{"compound": "MgCu3Cl2(OH)6 in bilayer form", "method": "r2SCAN+rVV10", "W_sep [J m-2]": 0.729, "tangential stiffness [GPa/nm]": 48.4, "interlayer gap d_gap (nucleus to nucleus) [Å]": 1.51}
{"compound": "KF(100) (Fm-3m)/B6O(01-12) (R-3m) interface", "method": "r2SCAN+rVV10", "ideal work of separation [J m-2]": 0.940, "shortest interfacial contact distance [Å]": 1.50, "interface dipole potential step ΔV [eV]": -3.64}